Formula & Space group & Theory & Remark & Result \\
\hline
CaSiO$_{2}$S & P4mm & rMS-RPBEl & doubtful & hole mass (harmonic mean over directions) 1.186 m_e \\
Rb$_{2}$SnCl$_{4}$Br$_{2}$ & I4/mmm & GAM & doubtful & hole mass (harmonic mean over directions) 1.470 m_e \\
MgZn2WO6 & R3 & DFT (PBEsol) & - & hole mass (harmonic mean over directions) 1.887 m_e; shear modulus (Hill average) 72.86 GPa; Young's modulus (Hill average) 188.4 GPa; elastic constant C11 268.6 GPa; elastic constant C12 116.5 GPa \\
MgAl2SnAs4 & I-42m & TM & - & hole mass (harmonic mean over directions) 0.243 m_e \\
CsLiHgTe2 & I-4m2 & r2SCAN meta-GGA & - & hole mass (harmonic mean over directions) 0.387 m_e \\
AlGa$_{3}$Se$_{4}$F$_{4}$ & P3m1 & DFT-LDA & - & hole mass (harmonic mean over directions) 0.470 m_e \\
Ga$_{3}$AlAsSb$_{2}$P & Pm & DFT-LDA & doubtful & hole mass (harmonic mean over directions) 0.269 m_e \\
Bi$_{2}$S$_{2}$Se & Immm & WC & doubtful & hole mass (harmonic mean over directions) 0.249 m_e \\